PdGeS3 (C2/m, No. 12), vanadium-on-Ge substitution / the study of a defect (r2SCAN+rVV10, against HSE06's band edges) / defect formation energy at mid-gap under the most favorable growth conditions: 0.99 eV
monoclinic LaTaO4 (P2_1/c, No. 14), Zn interstitial defect / the study of a defect (r2SCAN, against HSE06's band edges) / defect formation energy at mid-gap under the most favorable growth conditions: 0.38 eV / ΔEf of the interstitial (EF at mid-gap, μ of the pure element): 0.38 eV